Within vdW-DF-cx, RhNi₂Cu₂Al₅ (space group P4mm, No. 99) is found to have a density of states within about 0.2 eV of the Fermi energy of 0.353 states/eV per atom. Within DFT (r2SCAN), Ir₄Cu₅Al₃ (space group P3m1, No. 156) is found to have a volume per atom of 13.2 Å3/atom. Within DFT (PBEsol), HgZn₃S₄ (space group P3m1, No. 156) (+2% biaxial strain in (0001), no Poisson relaxation) (remark: without LO-TO splitting) is found to have a highest optical phonon frequency at Γ of 322 cm-1. HfW₂Se₈ (space group P3̄m1, No. 164) was studied in rev-vdW-DF2, where its formation enthalpy equals -0.20 eV atom⁻¹. Within hybrid DFT (HSE06), MgHgSe₂ (space group P1, No. 1) is found to have an a of 4.307 Å, a b-axis lattice constant of 7.380 Å, a c lattice constant of 7.436 Å, a density of 5.711 g/cm^3 and a mean nearest-neighbour distance of 2.599 Å. europium oxybromide (space group P4/nmm, No. 129) (+1.6% strain applied along the [001] axis) was studied in HSE06+D3(BJ), where its net magnetic moment μ equals 2.00 μB per atom. Within SCAN, Fe₇Pb (space group I4/mmm, No. 139) is found to have a net magnetic moment μ of 2.31 μB per atom. Pt₂Cu₃ (space group I4/mmm, No. 139) was studied in DFT (r2SCAN), where its formation enthalpy equals -0.14 eV atom⁻¹. TlKS (space group Pnma, No. 62) was studied in MS-PBEl, where its directionally averaged hole effective mass (harmonic mean) equals 1.594 m_0. C₇H₁₁NO₄ (space group P2₁, No. 4) was studied in r²SCAN+D3(BJ), where its calculated bandgap equals 5.12 eV. Mn₃FeGe₂F₁₂ (space group C2, No. 5) was studied in SevenNet-l3i5 (machine-learned potential) (remark: without LO-TO splitting), where its highest optical phonon frequency at Γ equals 404 cm-1. Within optB88-vdW, BaAl₂ZrO₆ (space group P4/mmm, No. 123) is found to have a calculated direct band gap of 2.160 eV.